formula	symmetry	system	theory	remark	result
underdense amorphous InGaZnO<sub>4</sub> of density 5.24 g/cm³	-	Ga atom (bonded to 4 O; 3.92 Å from the defect) at an O vacancy holding one H (charge +1; as H on metal; the missing O was bonded to 2 In and 2 Zn; nearest metals In at 2.0 Å, Zn at 2.2 Å, In at 2.2 Å, Zn at 2.3 Å and Ga at 3.4 Å)	r2SCAN	not checked against measurements; a learned potential made the glass; without the cell's charged background, about 0.2 eV higher per unit of positive charge; with the core hole its sign may differ	initial-state ΔBE(Ga 1s) vs. the Ga mean in the defect-free film -0.01 eV; initial-state gallium 1s core-electron binding energy minus that of the same atom without the defect -0.07 eV
CH<sub>2</sub>CO on Ru(0001)	-	-	detailed balance with unit sticking on RPBE//rev-vdW-DF2	the same calculation in rev-vdW-DF2 missed its lab check on binding energies	log10 k<sub>des</sub> (s⁻¹) at 200 °C 6.7; log10 k<sub>des</sub> (s⁻¹) at 300 °C 8.6; log10 k<sub>des</sub> (s⁻¹) at 400 °C 9.9
Au_2 on bare Si(100)-p(2×2) featuring buckled surface dimers, no passivation	-	lowest-energy geometry found, no chemical reaction with the support	r2SCAN+rVV10	this method missed its lab check; may include a change of the surface itself; a much lower form may have been missed	E<sub>b</sub> = [n E<sub>adatom</sub>/slab − E<sub>cluster</sub>/slab − (n − 1) E<sub>slab</sub>]/n 0.06 eV; ΔE for detaching one adatom to infinite separation on the surface 0.13 eV; ΔE per atom relative to bulk metal 0.01 eV; E<sub>b</sub> = (E<sub>slab</sub> + n E<sub>atom</sub> − E<sub>cluster</sub>/slab)/n 3.81 eV
methylated amorphous SiO<sub>2</sub> with 2.8 Si-CH<sub>3</sub>/nm² and 1.4 OH/nm² (model of SiOCH)	-	reaction O-H* + Ru(dmpd)2 → O-Ru(dmpd)* + Hdmpd (Ru(dmpd)2 = bis(2,4-dimethylpentadienyl)ruthenium), lateral cell area: 1.45 nm²	HSE06-D3(BJ)//r2SCAN+rVV10	r2SCAN+rVV10 missed its lab check on barriers; one patch of a glass that a learned potential made; the saddle may be that of another motion; the slab may have a lower form	surface reaction barrier starting from the adsorbed state 1.36 eV; ΔE<sub>TS</sub> (vs. separated reactants) 0.35 eV
monoclinic HfO2	P21/c	Zr on Hf's site next to interstitial H, charge +1, atom: Zr with 7 O at 2.04 to 2.30 Å, part of the defect	PBEsol ΔSCF on r2SCAN geometries	such values missed their lab check, which had only other elements	Zr 3d core-level shift with respect to Zr_Hf in the 0 charge state 0.31 eV
bond-breaking step that turns adsorbed AlHF into adsorbed AlH plus fluorine adatom on Al/Ni-terminated NiAl(110)	-	-	optB88-vdW//rev-vdW-DF2	the same calculation in rev-vdW-DF2 missed its lab check; the top lies below the separated reactants or products	activation barrier relative to the adsorbed reactant 0.68 eV
metallic rhodium	No. 225	constant hydrostatic P = −2 GPa, tension ∥ [100], other σ<sub>ij</sub> relaxed, σ and ε referenced to the state under P alone	r2SCAN	run without spin, though a magnetic state lies lower at the highest stress	true tensile stress at 1% strain 3.19 GPa; true tensile stress at 2.5% strain 7.79 GPa; true tensile stress at 5% strain 14.8 GPa; true tensile stress at 7.5% strain 20.9 GPa; true tensile stress at 10% strain 25.9 GPa
CH2 adsorbed on Mo(110)	-	-	rev-vdW-DF2	this method missed its lab check	E<sub>form</sub> using CH<sub>4</sub> gas and H<sub>2</sub> gas as references 0.24 eV
amorphous indium gallium zinc oxide with an atomic ratio of In:Ga:Zn = 2:3:1	-	O atom (neighbours Ga at 1.81 Å (which has 4 O), Ga at 1.84 Å (4 O), In at 2.45 Å (5 O); 2.97 Å from the defect) at an O vacancy (charge +1; the missing O was bonded to 2 In and 2 Ga; nearest metals In at 2.0 Å, In at 2.4 Å, Ga at 2.4 Å, Ga at 2.7 Å and Zn at 3.1 Å)	r2SCAN	a learned potential made the glass; it may ionize in a larger cell; this form is never the stable one in HSE06	s-like net spin within the atom's PAW radius 0.006 electrons; p-projected spin density integrated over the atomic PAW sphere 0.035 electrons
gas-phase reaction MoCp(CO)2(NO) → MoCp(CO)2 + NO	-	-	CCSD(T)//PBE0-D3(BJ)	not checked against measurements; a ground state's spin is unsure	molar enthalpy of reaction at 298 K 350.6 kJ/mol
O-deficient, Sr-doped monoclinic HfO<sub>2</sub> (P21/c), 3.12% of cation sites holding Sr and 1.56% of O sites empty for charge neutrality	-	cell and ions relaxed to zero stress, single Hf<sub>31</sub>SrO<sub>63</sub> SQS cell	r2SCAN+rVV10	not checked against measurements	shortest pseudocubic lattice parameter 5.100 Å; middle pseudocubic lattice parameter 5.198 Å; maximum pseudocubic lattice parameter 5.272 Å